Simulation summary

formula	case	theory	result
ReO3Me adsorbed on bare Cu(111)	coverage 1.14 per nm², intact	r2SCAN+rVV10	surface deformation energy 0.14 eV; ΔE_def of the adsorbate 2.02 eV; interaction term of the adsorption energy, with adsorbate and surface in their deformed geometries -3.16 eV; E_ads,nl (nonlocal dispersion part of the adsorption energy) -0.48 eV
adsorbed OCH3 on hydroxylated alpha-Al2O3(0001), 15.3 bridging OH/nm²	coverage 0.73 per nm², intact	r2SCAN+rVV10	surface deformation energy 0.09 eV; ΔE_def of the adsorbate 0.03 eV; interaction term of the adsorption energy, with adsorbate and surface in their deformed geometries -0.64 eV; E_ads,nl (nonlocal dispersion part of the adsorption energy) -0.15 eV; ΔE_ZPE on adsorption 0.05 eV; maximum harmonic frequency of the adsorbate 2978 cm^-1